Within r2SCAN, trisilicon tetranitride in P31c (α-Si3N4-type, (0001)[-12-10] shear, other stresses relaxed) (remark: the indices depend on the axes' setting, which may be turned 180° about c from the usual one) is found to have a distance between the Si-N neighbours that the load stretches most (at 17.5% shear strain) of 1.777 Å, a distance between the Si-N neighbours that the load stretches most (at 21% shear strain) of 1.790 Å, a distance between the Si-N neighbours that the load stretches most (at 24.5% shear strain) of 1.803 Å, a distance between the Si-N neighbours that the load stretches most (at 28% shear strain) of 1.816 Å, a distance between the Si-N neighbours that the load stretches most (at 29.8% shear strain) of 1.822 Å and a distance between the Si-N neighbours that the load stretches most (at 30.6% shear strain) of 1.823 Å.